| Crystal | Space group | System | Functional | Remark | Result |
|---|---|---|---|---|---|
| HfZrO$_{4}$ | Pc, no. 7 | (Si$_{\mathrm{Hf}}$–Sc$_{\mathrm{Hf}}$) defect complex, polar orthorhombic phase, Hf and Zr in alternate (001) planes, charge 0, spin 1/2, about C1 symmetry, nucleus: Sc with 7 O at 2.04 to 2.80 Å, part of the defect, 2.8 Å from the atom with the most spin | r²SCAN on HSE06 geometries | a lower, rearranged state exists | site spin magnetisation (Voronoi-cell integration) -0.002 electrons |
| bixbyite In$_{2}$O$_{3}$ | Ia$\bar{3}$, no. 206 | Os$_{\mathrm{In}}$, charge +1, spin 1, on the In site with 6 O at a mean 2.18 Å, about Ci symmetry, nucleus: Os with 6 O at 1.99 to 2.05 Å, part of the defect and with the most spin | r²SCAN on HSE06 geometries | - | site spin magnetisation (Voronoi-cell integration) 1.488 electrons |
| 4H-SiC | - | Rh$_{\mathrm{i}}$, 4H polytype, charge 0, spin 1/2, about C1 symmetry, nucleus: Si with 3 C at 1.84 to 1.99 Å and 1 Rh at 2.14 Å, 2.66 Å from the atom with the most spin | r²SCAN on HSE06 geometries | - | site spin magnetisation (Voronoi-cell integration) 0.025 electrons |
| monoclinic HfO$_{2}$ | P2$_{1}$/c, no. 14 | (Sr$_{\mathrm{Hf}}$–Nb$_{\mathrm{Hf}}$) defect complex, charge -2, spin 1/2, about C1 symmetry, nucleus: Hf with 7 O at 2.04 to 2.25 Å, 3.55 Å from the atom with the most spin | HSE06 | - | site spin magnetisation (Voronoi-cell integration) 0.001 electrons; atomic d spin population ρ$_{d}$ (PAW sphere) 0.001 electrons |
| zinc-blende SiGe | F-43m | interstitial Zn, an ordered alloy, charge +1, spin 1/2, about Td symmetry, nucleus: Ge with 4 Si at 2.40 Å, 4.81 Å from the atom with the most spin, mean of 4 alike | HSE06 | - | site spin magnetisation (Voronoi-cell integration) 0.000 electrons; integrated s spin density inside the atomic PAW sphere 0.001 electrons; integrated p spin density inside the atomic PAW sphere -0.001 electrons |
| beta-Ga$_{2}$O$_{3}$ | C2/m, no. 12 | Te$_{\mathrm{O}}$, charge +1, spin 1/2, on the O site with 3 Ga at a mean 1.91 Å, about Cs symmetry, nucleus: Te with 4 Ga at 2.51 to 3.11 Å and 2 O at 2.74 Å, part of the defect and with the most spin | HSE06 | this charge is never the stable one | site spin magnetisation (Voronoi-cell integration) 0.559 electrons; integrated s spin density inside the atomic PAW sphere 0.021 electrons; integrated p spin density inside the atomic PAW sphere 0.494 electrons; atomic d spin population ρ$_{d}$ (PAW sphere) 0.002 electrons |
| diamond-cubic Ge | Fd-3m | Bi on Ge's site next to a vacancy of Ge, at the measured lattice, charge -2, spin 1/2, about Cs symmetry, nucleus: Ge with 4 Ge at 2.46 to 2.52 Å, 2.52 Å from the atom with the most spin, mean of 2 alike | r²SCAN on HSE06 geometries | probably depends on the cell's size; sensitive to the k-mesh | site spin magnetisation (Voronoi-cell integration) 0.052 electrons |
| h-BN | - | (H$_{\mathrm{i}}$–Si$_{\mathrm{B}}$) defect complex, at the measured lattice, charge +1, spin 1/2, about Cs symmetry, nucleus: Si with 3 N at 1.69 to 1.80 Å, part of the defect and with the most spin | DD-PBE0 on HSE06 geometries | this charge is never the stable one | site spin magnetisation (Voronoi-cell integration) 0.579 electrons |